Calculated properties

ZnAlPS (space group R3m, no. 160) by HSE06 hybrid DFT => lattice constant a 3.856 Å, length of lattice vector c 18.83 Å, calculated density 3.192 g/cm3, mean nearest-neighbour distance 2.328 Å, closest atom–atom distance 2.306 Å